Simulation summary

transition-state theory on rev-vdW-DF2//r2SCAN+rVV10 predicts that the reaction RuO4 → RuO4* (in which the surface's Si-N bond parts) at a full inhibitor layer of CF3COOH (bound by CF3COOH + NH2* → C2O2F3* + NH3; 3.4 per nm²), less one molecule per cell, on amorphous Si3N4 with 4.3 NH2 and 4.3 NH per nm² (1.16 nm² cell, gas at 10 Pa) (remark: not checked against measurements; a lower path may exist; a structure isn't fully relaxed; from a constrained structure, not a true saddle; its edge-sharing tetrahedra may be unusually reactive; one patch of a glass that a learned potential made; the slab has a lower form; with estimated vibrations) has an Arrhenius activation energy referenced to the adsorbed state at 250 °C of 4.67 eV, a decadic logarithm of the rate coefficient in s⁻¹ for reaction out of the adsorbed state at 250 °C of -32.7 and a base-10 logarithm of the reactive sticking coefficient, 250 °C of -44.8.
transition-state theory on rev-vdW-DF2//r2SCAN+rVV10 gives the reaction hexyne → C6H9* + H* (by C-H scission; hexyne = 3-hexyne) on bare Co(0001) (0.84 nm² cell, gas at 10 Pa) (remark: this method missed its lab check on sticking probabilities) an Arrhenius activation energy referenced to the adsorbed state at 250 °C of 0.39 eV, a decadic logarithm of the rate coefficient in s⁻¹ for reaction out of the adsorbed state at 250 °C of 9.6, a log10 k_r (reverse reaction, k_r in s⁻¹) at 250 °C of 9.4 and a base-10 logarithm of the reactive sticking coefficient, 250 °C of 0.0.
transition-state theory on HSE06-D3(BJ)//r2SCAN+rVV10 predicts that the reaction O-H* + MoCl5 → O-MoCl4* + HCl at a full inhibitor layer of iodoethane (bound by EtI + H* → C2H5* + HI; 4.5 per nm²) on amorphous Al2O3 with 7.2×10¹⁴ OH/cm² (1.11 nm² supercell, gas pressure 10 Pa) (remark: not checked against measurements; from a constrained structure, not a true saddle; one patch of a glass that a learned potential made; the slab has a lower form; with estimated vibrations) has an Arrhenius activation energy referenced to the adsorbed state at 400 °C of 1.56 eV, a decadic logarithm of the rate coefficient in s⁻¹ for reaction out of the adsorbed state at 400 °C of 1.5 and a base-10 logarithm of the reactive sticking coefficient, 400 °C of -9.0.
transition-state theory on optB88-vdW//r2SCAN+rVV10 gives the reaction N-H* + MoO2Cl2 → N-MoO2Cl* + HCl on TiN(111), with a full layer of NH in the places of the next N (0.93 nm² cell, gas at 10 Pa) (remark: r2SCAN+rVV10 missed its lab check on sticking probabilities; crowded by its periodic images; the adsorbed molecule is an ion) an Arrhenius activation energy referenced to the adsorbed state at 250 °C of 1.14 eV and a decadic logarithm of the rate coefficient in s⁻¹ for reaction out of the adsorbed state at 250 °C of 0.4.
transition-state theory on optB88-vdW//r2SCAN+rVV10 gives the reaction O-H* + Ru(dmpd)2 → O-Ru(dmpd)* + Hdmpd (Ru(dmpd)2 = bis(2,4-dimethylpentadienyl)ruthenium) on amorphous TiO2 with 4.1×10¹⁴ OH/cm² (1.46 nm² supercell, gas pressure 10 Pa) (remark: r2SCAN+rVV10 missed its lab check on sticking probabilities; one patch of a glass that a learned potential made) an Arrhenius activation energy referenced to the adsorbed state at 250 °C of 0.56 eV, a decadic logarithm of the rate coefficient in s⁻¹ for reaction out of the adsorbed state at 250 °C of 6.6, a log10 k_r (reverse reaction, k_r in s⁻¹) at 250 °C of 6.0 and a log10(forward TOF / s⁻¹) at 250 °C, without the back reaction of 4.1.
transition-state theory on rev-vdW-DF2//r2SCAN+rVV10 predicts that the reaction [C2H3O2]* + MoCl5 → Cl* + [C2H3O2]MoCl4* at a full inhibitor layer of acetic acid (bound by AcOH + OH* → C2H3O2* + H2O; 5.6 per nm²) on Cu2O(100) surface bearing 5.6 bridging OH groups per nm², representing the native oxide of copper (1.43 nm² supercell, gas pressure 10 Pa) (remark: not checked against measurements; from a constrained structure, not a true saddle; its electronic state is in doubt; the top may be a constrained point on the way into the layer; with estimated vibrations) has an Arrhenius activation energy referenced to the adsorbed state at 400 °C of 0.67 eV, a decadic logarithm of the rate coefficient in s⁻¹ for reaction out of the adsorbed state at 400 °C of 7.5, a log10 k_r (reverse reaction, k_r in s⁻¹) at 400 °C of 9.2 and a log10(forward TOF / s⁻¹) at 400 °C, without the back reaction of -0.7.
transition-state theory on optB88-vdW//r2SCAN+rVV10 predicts that the reaction Hf(NEtMe)4 → C12H31HfN4* + H* (by C-H scission; Hf(NEtMe)4 = tetrakis(ethylmethylamido)hafnium) on clean (111) facet of Cu (1.48 nm² supercell, gas pressure 10 Pa) (remark: r2SCAN+rVV10 missed its lab check on sticking probabilities; with estimated vibrations) has an Arrhenius activation energy referenced to the adsorbed state at 250 °C of 0.47 eV, a decadic logarithm of the rate coefficient in s⁻¹ for reaction out of the adsorbed state at 250 °C of 9.1, a log10 k_r (reverse reaction, k_r in s⁻¹) at 250 °C of 10.1 and a base-10 logarithm of the reactive sticking coefficient, 250 °C of 0.0.
transition-state theory on optB88-vdW//r2SCAN+rVV10 predicts that the reaction HfCl4 → HfCl3* + Cl* at a full inhibitor layer of dichlorodimethylsilane (bound by SiMe2Cl2 → SiC2H6* + 2 Cl*; 2.0 per nm²) on clean (110) facet of W (1.48 nm² supercell, gas pressure 10 Pa) (remark: not checked against measurements; from a constrained structure, not a true saddle; the inhibitors move aside, over an unknown barrier; with estimated vibrations) has an Arrhenius activation energy referenced to the adsorbed state at 250 °C of 0.35 eV, a decadic logarithm of the rate coefficient in s⁻¹ for reaction out of the adsorbed state at 250 °C of 9.8, a log10 k_r (reverse reaction, k_r in s⁻¹) at 250 °C of 12.6 and a log10(forward TOF / s⁻¹) at 250 °C, without the back reaction of 4.1.
transition-state theory on optB88-vdW//r2SCAN+rVV10 predicts that the reaction O-H* + Hf(NMe2)4 → O-Hf(NMe2)3* + HNMe2 (Hf(NMe2)4 = tetrakis(dimethylamido)hafnium) at a full inhibitor layer of (dimethylamino)trimethylsilane (bound by SiMe3(NMe2) + H* → SiC3H9* + C2H7N; 3.0 per nm²), less one molecule per cell, on hydroxylated monoclinic ZrO2(-111), with 4.5 bridging OH per nm² (1.33 nm² cell, gas at 10 Pa) (remark: not checked against measurements; with estimated vibrations) has an Arrhenius activation energy referenced to the adsorbed state at 250 °C of 0.45 eV, a decadic logarithm of the rate coefficient in s⁻¹ for reaction out of the adsorbed state at 250 °C of 8.8, a log10 k_r (reverse reaction, k_r in s⁻¹) at 250 °C of 8.6 and a base-10 logarithm of the reactive sticking coefficient, 250 °C of -5.7.
transition-state theory on optB88-vdW//r2SCAN+rVV10 gives the reaction O-H* + HfCp2Cl2 → O-Hf(C5H5)2Cl* + HCl (HfCp2Cl2 = dichlorobis(cyclopentadienyl)hafnium) at a full inhibitor layer of (dimethylamino)trimethylsilane (bound by SiMe3(NMe2) + H* → SiC3H9* + C2H7N; 2.5 per nm²), less one molecule per cell, on amorphous HfO2 with 6.7×10¹⁴ OH/cm² (1.19 nm² supercell, gas pressure 10 Pa) (remark: not checked against measurements; from a constrained structure, not a true saddle; one patch of a glass that a learned potential made; with estimated vibrations) an Arrhenius activation energy referenced to the adsorbed state at 250 °C of 1.51 eV, a decadic logarithm of the rate coefficient in s⁻¹ for reaction out of the adsorbed state at 250 °C of -1.1 and a base-10 logarithm of the reactive sticking coefficient, 250 °C of -7.3.
transition-state theory on optB88-vdW//r2SCAN+rVV10 gives the reaction butanal → C4H7O* + H* (by C-H scission) on clean (110) facet of Mo (1.12 nm² supercell, gas pressure 10 Pa) (remark: r2SCAN+rVV10 missed its lab check on sticking probabilities) an Arrhenius activation energy referenced to the adsorbed state at 250 °C of 0.20 eV, a decadic logarithm of the rate coefficient in s⁻¹ for reaction out of the adsorbed state at 250 °C of 11.2, a log10 k_r (reverse reaction, k_r in s⁻¹) at 250 °C of 8.0 and a base-10 logarithm of the reactive sticking coefficient, 250 °C of 0.0.
transition-state theory on optB88-vdW//r2SCAN+rVV10 predicts that the reaction Ru(tmm)(CO)3 → Ru(tmm)(CO)2* + CO (Ru(tmm)(CO)3 = tricarbonyl(trimethylenemethane)ruthenium) at a full inhibitor layer of acetic acid (bound by AcOH + OH* → C2H3O2* + H2O; 3.8 per nm²), less one molecule per cell, on disordered RuO2 layer on Ru(0001), with 3.8 OH per nm² (a model of ruthenium's native oxide) (1.57 nm² supercell, gas pressure 10 Pa) (remark: not checked against measurements; from a constrained structure, not a true saddle; its electronic state is in doubt; one patch of a glass that a learned potential made; the reference layer relaxed to a lower form; the true top may be higher; with estimated vibrations) has an Arrhenius activation energy referenced to the adsorbed state at 250 °C of 1.39 eV, a decadic logarithm of the rate coefficient in s⁻¹ for reaction out of the adsorbed state at 250 °C of -0.9 and a base-10 logarithm of the reactive sticking coefficient, 250 °C of -10.7.
transition-state theory on rev-vdW-DF2//r2SCAN+rVV10 gives the reaction Ru(EtCp)2 → C14H17Ru* + H* (by C-H scission; Ru(EtCp)2 = bis(ethylcyclopentadienyl)ruthenium) at a full inhibitor layer of 1-hexyne (bound by BuCCH → C6H9* + ½ H2; 6.3 per nm²), less one molecule per cell, on clean (0001) facet of Ru (1.57 nm² supercell, gas pressure 10 Pa) (remark: not checked against measurements; with estimated vibrations) an Arrhenius activation energy referenced to the adsorbed state at 250 °C of 2.58 eV, a decadic logarithm of the rate coefficient in s⁻¹ for reaction out of the adsorbed state at 250 °C of -12.0, a log10 k_r (reverse reaction, k_r in s⁻¹) at 250 °C of 11.9 and a base-10 logarithm of the reactive sticking coefficient, 250 °C of -26.0.
transition-state theory on r2SCAN+rVV10 predicts that the reaction [C2H3O2]* + HfCpCl3 → Cl* + [C2H3O2]Hf(C5H5)Cl2 (HfCpCl3 = trichloro(cyclopentadienyl)hafnium) at a full inhibitor layer of acetic acid (bound by AcOH + OH* → C2H3O2* + H2O; 3.4 per nm²) on amorphous SiO2 with 4.1×10¹⁴ OH/cm² (1.45 nm² supercell, gas pressure 10 Pa) (remark: not checked against measurements; an unconfirmed saddle; one patch of a glass that a learned potential made; the slab has a lower form; with estimated vibrations) has an Arrhenius activation energy referenced to the adsorbed state at 250 °C of 1.13 eV, a log10 of the attempt frequency for reaction from the adsorbed state in s⁻¹ at 250 °C of 13.1, a decadic logarithm of the rate coefficient in s⁻¹ for reaction out of the adsorbed state at 250 °C of 2.3, a log10 k_r (reverse reaction, k_r in s⁻¹) at 250 °C of 3.5 and a base-10 logarithm of the reactive sticking coefficient, 250 °C of -8.9.
transition-state theory on optB88-vdW//r2SCAN+rVV10 gives the reaction C3H9Si* + H2O → C3H10OSi + H* at a full inhibitor layer of (dimethylamino)trimethylsilane (bound by SiMe3(NMe2) → SiC3H9* + C2H6N*; 1.3 per nm²) on bare C54 TiSi2(001) surface (1.57 nm² supercell, gas pressure 10 Pa) (remark: r2SCAN+rVV10 missed its lab check on layers' densities and losses; a higher saddle may lie on the way; the slab has a lower form) an Arrhenius activation energy referenced to the adsorbed state at 250 °C of 0.36 eV, a decadic logarithm of the rate coefficient in s⁻¹ for reaction out of the adsorbed state at 250 °C of 8.4 and a base-10 logarithm of the reactive sticking coefficient, 250 °C of -2.1.